Calculated properties

crystal; symmetry; functional; superconducting temperature at other mu star (0.10) [K]; superconducting temperature at other mu star (0.16) [K]
hexagonal TiMo2AlC2; P63/mmc; r2SCAN; 5.2; 2.1
SrNi3Ge2; P63/mmc; r2SCAN; 0.00; 0.00
hexagonal Zr6RuSb2; P-62m; PBEsol+SOC; 7.4; 4.4
CrB-type ThCo; -; PBEsol+SOC; 0.52; 0.00